DFT results

LDA gives ZrNb$_3$Mo$_3$Al (R3, no. 146) a calculated E$_g$ of 0.00 eV. GGA-PBEsol predicts that LaGa$_2$ (P6/mmm, no. 191) (remark: without LO-TO splitting) has a highest optical phonon frequency at Γ of 249 cm⁻¹. LDA predicts that Co$_2$NiGa (P4/mmm, no. 123) has a near-Fermi-level density of states (DOS, window half-width ≈ 0.2 eV) of 1.400 states/eV per atom, a mean Fermi velocity ⟨v$_F$⟩ of 1.736 10⁵ m/s, a spin polarisation near the Fermi level of -60.92 % and a largest local magnetic moment (spin contribution) of 1.182 μB. PET-OMat-S (machine-learned potential) predicts that Ti$_4$AlPbC$_2$ (P$\bar{6}$m2, no. 187) has a bulk modulus B$_0$ of 127 GPa.